r2SCAN predicts that chalcopyrite CuAlTe₂ (-1.5% biaxial strain in the (100) plane) has an E(ε) − E(0) of 2.998 meV/atom and an average of the two in-plane principal stresses (tension taken as positive) of -1.187 GPa.

MACE-MPA-0 (machine-learned potential) gives Ca₂MgY₃Te₃Se₃ (space group Cm) a mean atomic volume of 27.0 A^3/atom.

BEEF-vdW predicts that La₃RuZn₂ (space group P4/mmm) has an electronic density of states near the Fermi level (within about 0.2 eV) of 1.142 states/eV per atom.

PBEsol gives ordered Sc₀.₂₅Ga₀.₂₅Al₀.₅N (space group P3m1) a K_0 of 179 GPa.

PBEsol predicts that BaSrSn (space group P4/nmm) has a single-crystal elastic constant C44 of 10.89 GPa, a Hill-averaged Poisson ratio of 0.267, a polycrystalline longitudinal sound velocity of 2.999 km/s, a speed of sound (shear waves, polycrystal) of 1.690 km/s and a θ_D from elastic constants of 162.8 K.

r2SCAN gives Ti₂NiGa (space group P4/mmm) (on the lattice of Sc2NiGa) (remark: doubtful: two programs disagree under PBEsol) a Drude plasma energy ħω_p along the c axis of 2.705 eV.

HSE06 gives NaYSeTe (space group R3m) an electron band mass of 0.47 mₑ.

PBEsol predicts that OsN2 (space group Pnnm) has a mean atomic volume of 8.9 A^3/atom.

PBEsol predicts that Ca3NP (space group P63/mmc) (remark: without LO-TO splitting) has a highest-frequency Γ mode without LO–TO splitting of 640 1/cm.

r2SCAN predicts that NaTlFe₂O₄ (space group C2) (remark: doubtful: it relaxed to a cell whose proportions differ from the given one's by over 8%) has a harmonic mean of the directional hole effective masses of 1.806 mₑ and a maximum site-projected spin moment of 3.659 μB.

r²SCAN+D3(BJ) gives Zr₂GeAsTe₂ (space group P4̄m2) a mean atomic volume of 21.8 A^3/atom.

HSE06 predicts that PdSnIn₂ (space group Cmmm) (remark: without LO-TO splitting) has a highest-frequency Γ mode without LO–TO splitting of 199 1/cm.

PBEsol predicts that Sr₃BAsO₃ (space group P6₃/mmc) has a single-crystal elastic constant C33 of 81.30 GPa, a single-crystal elastic constant C44 of 32.19 GPa, a Hill-averaged Poisson ratio of 0.224, a polycrystalline longitudinal sound velocity of 5.107 km/s, a speed of sound (shear waves, polycrystal) of 3.045 km/s and a θ_D from elastic constants of 374.2 K.

PBEsol predicts that Zr₂CuZn₆ (space group P6/mmm) has an electronic density of states near the Fermi level (within about 0.2 eV) of 0.430 states/eV per atom, a Hill shear modulus of 45.03 GPa, a VRH-averaged elastic modulus E of 118.6 GPa, a single-crystal elastic constant C11 of 197.4 GPa, a single-crystal elastic constant C12 of 76.39 GPa and a single-crystal elastic constant C13 of 76.60 GPa.

LDA gives ordered In₀.₂₅Ga₀.₅Al₀.₂₅Sb (space group I4̄) (remark: doubtful: the gap is so narrow that the bands may be crossed or inverted) a calculated smallest valence-to-conduction band gap at the same k-point of 0.090 eV.

PET-OMAD-S (machine-learned potential) gives BaC₂N₂S₂ (space group C2/c) a formation energy from the elements of -0.48 eV/atom.